{"formula": "Y2Pd4GaSn3", "sg": "P-4m2", "xc": "r²SCAN", "mean Y Bader volume [Å³]": 17.3, "mean Pd Bader volume [Å³]": 22.4, "mean Ga Bader volume [Å³]": 17.0, "mean Sn Bader volume [Å³]": 22.1}
{"formula": "CrTi2V3(PO4)6", "sg": "P1", "xc": "r2SCAN+U", "mean Cr Bader volume [Å³]": 7.6, "mean Ti Bader volume [Å³]": 9.0, "mean V Bader volume [Å³]": 7.9, "mean P Bader volume [Å³]": 2.8, "mean O Bader volume [Å³]": 15.0}
{"formula": "VPt12Sn3", "sg": "P4/mmm", "xc": "r²SCAN", "mean V Bader volume [Å³]": 9.2, "mean Pt Bader volume [Å³]": 17.1, "mean Sn Bader volume [Å³]": 13.5}
{"formula": "CrAlB4", "sg": "Immm", "xc": "r²SCAN", "mean Cr Bader volume [Å³]": 8.7, "mean Al Bader volume [Å³]": 3.8, "mean B Bader volume [Å³]": 9.0}